Calculated properties

We ran rev-vdW-DF2 on the sublimation Ga2(tBu)4(CH5N2)2(s) → Ga2(tBu)4(CH5N2)2(g) (CH5N2 has SMILES C[N-]N) (hypothetical P21/c molecular crystal with the packing of its Al counterpart, primitive cell with Z = 2, disorder represented by an ordered model) (remark: this method missed its lab check on differences between like compounds; probably too high, as the crystal has no thermal expansion or disorder) and found that its molar sublimation entropy Δ_subS_m(298 K, 1 bar) is 235 J/(mol K).